Within learned potential, on a structure that it relaxed and DFT didn't, the (100) surface of Pd2Cu9Au2Zn3Sb2 (space group I4/mmm) (slab: large) is found to have a MLIP adsorption energy of S (MLIP-relaxed structure, no DFT relaxation) of -1.90 eV.